DFT results

We ran r2SCAN0 on LiSr15(O2)16 (space group P1) (remark: the magnetic order is undecided) and found that its maximum local magnetic moment is 0.34 μ_B and its magnetization is 0.02 T.

We ran r2SCAN+rVV10 on LiB$_{38}$N$_{38}$ (space group P$\bar{3}$) (remark: the magnetic order is undecided) and found that its maximum local magnetic moment is 0.08 μ_B and its magnetization is 0.02 T.

We ran r²SCAN on Al$_{2}$CoFe (space group P4/mmm) and found that its maximum local magnetic moment is 1.74 μ_B, its magnetization is 0.21 T and its modulus of the electron spin polarization P(E$_{F}$) is 56 %.

When Ta2V3O12 (space group Pbcn) is calculated with r²SCAN (remark: the magnetic order is undecided), the maximum local magnetic moment is 0.23 μ_B, the magnetization is 0.04 T, the modulus of the electron spin polarization P(E$_{F}$) is 93 % and the energy by which FM order is favored over the best competing order is 3 meV per magnetic atom.